{"formula": "La2PoI2", "sg": "#166", "xc": "r²SCAN+rVV10", "calculated isolated monolayer bandgap [eV]": 0.00}
{"formula": "matlockite-type SrIF", "xc": "rev-vdW-DF2", "calculated isolated monolayer bandgap [eV]": 4.47}
{"formula": "RhTeCl", "sg": "C2/m", "xc": "r²SCAN+rVV10", "calculated isolated monolayer bandgap [eV]": 1.39}